First-principles data

Ba₆La₂Fe₄O₁₅ (Cc) was studied in r²SCAN, where its formation energy from the elements equals -2.68 eV atom⁻¹.
Within r²SCAN, Pd₆CuSb (C2/m) is found to have a formation energy from the elements of -0.25 eV atom⁻¹.
Within HSE06+D3, chalcopyrite LiGaTe₂ is found to have a formation energy from the elements of -0.71 eV atom⁻¹.
Within HSE, Ba3SnO5 (P4/ncc) is found to have a formation energy from the elements of -2.37 eV atom⁻¹.
Co7Si16Sb (Fm-3m) was studied in r²SCAN, where its formation energy from the elements equals -0.23 eV atom⁻¹.
Within r²SCAN, Ce₂Mg₂Zn₁₅ (R3̄m) is found to have a formation energy from the elements of -0.27 eV atom⁻¹.
CrZr₂₇Te₂₆ (Amm2) was studied in r²SCAN, where its formation energy from the elements equals -0.95 eV atom⁻¹.
Within r²SCAN, Sc2NiSi (Amm2) is found to have a formation energy from the elements of -0.68 eV atom⁻¹.
BaLaO (P4/nmm) (no spin) was studied in r²SCAN, where its formation energy from the elements equals -1.99 eV atom⁻¹.
Within r2SCAN+rVV10, Ag₂ZnSnTe₃S (Cm) is found to have a formation energy from the elements of -0.26 eV atom⁻¹.
Ti₃GeN₂ (P6₃/mmc) was studied in r²SCAN, where its formation energy from the elements equals -1.51 eV atom⁻¹.
ZnTiN₂ (R3̄m) was studied in r²SCAN, where its formation energy from the elements equals -0.95 eV atom⁻¹.
CsLaZnTe₃ (Cmcm) was studied in r2SCAN+rVV10, where its formation energy from the elements equals -1.35 eV atom⁻¹.
Within r²SCAN, Mn₂Rh₃Al (Cmmm) is found to have a formation energy from the elements of -0.70 eV atom⁻¹.
Within r²SCAN, Mn₃FeGe₂ (Ibam) is found to have a formation energy from the elements of -0.16 eV atom⁻¹.
NaBaYWO₆ (F4̄3m) was studied in r²SCAN, where its formation energy from the elements equals -2.94 eV atom⁻¹.